First-principles data

When monoclinic Na3UTi2S6 (C2/m) is calculated with r²SCAN, the calculated VBM–CBM gap is 0.00 eV.

When orthorhombic ScHf2Zr7 (Immm) is calculated with r²SCAN, the volume per atom is 23.1 A^3/atom.